Calculations on GeP in Cmc2<sub>1</sub> (using the SiP cell parameters) with r²SCAN+D3(BJ) yield an electron effective mass of 0.36 electron masses.
Calculations on RbKPb<sub>2</sub>Sb<sub>2</sub> in P3m1 with MGGAC yield an electron effective mass of 0.19 electron masses.
With SCC-DFTB+LJ (tight binding), we obtain for C<sub>8</sub>H<sub>6</sub>S<sub>2</sub> in P2<sub>1</sub>/c (uniaxial [001] strain of -1.5%) an electron effective mass of 8.16 electron masses.
Calculations on C4H10F4GeS2 in P21/c (at 6 GPa) with PBEsol+D3(BJ) yield an electron effective mass of 1.82 electron masses.
With r2SCAN, we obtain for PbBPO5 in P3221 an electron effective mass of 0.81 electron masses.
With r2SCAN, we obtain for InGa3N4 in R3m (+1.5% shear strain between [0001] and [1-100]) an electron effective mass of 0.12 electron masses.
With HSE06, we obtain for Cs<sub>2</sub>CaZn<sub>2</sub>S<sub>4</sub> in C2/m (uniaxial [010] strain of +2%) an electron effective mass of 0.30 electron masses.
Calculations on alpha-CF<sub>4</sub> with r²SCAN+D3(BJ) yield an electron effective mass of 0.66 electron masses.